Task: estimate the HSE06 result for a neutral Mo-on-As antisite in MoPAs in C2/m (36-atom cell, from the pure elements) (remark: doubtful: it includes the strain energy of another functional's geometry).
Answer: defect formation energy 2.55 eV

Task: estimate the r2SCAN+D3(BJ)-ATM result for the neutral v_P defect (site 1 of 2) in trigonal Ga₃NPAs in P3m1 (48-atom cell, μi = μi(pure element)) (remark: doubtful).
Answer: defect formation energy 3.28 eV

Task: estimate the HSE06 result for the neutral Liᵢ defect in triclinic ordered PbS₀.₅Se₀.₂₅Te₀.₂₅ in P1̄ (32-atom cell, μi = μi(pure element)) (remark: doubtful: it includes the strain energy of another functional's geometry).
Answer: defect formation energy -0.35 eV

Q: What does PET-OMAD-S (machine-learned potential) give for the neutral v_Al defect (site 4 of 7) in tetragonal Hf₅Al₁₁ in P4mm (hafnium-rich, 32 atoms/cell)?
A: The defect formation energy is 1.04 eV.